Computed values

We ran PET-MAD-S 1.6 (machine-learned potential) on Cu2Ga2STe3 [C2, #5] and found that its softest optical mode frequency at q = 0 (negative if unstable) is 60.18 cm-1.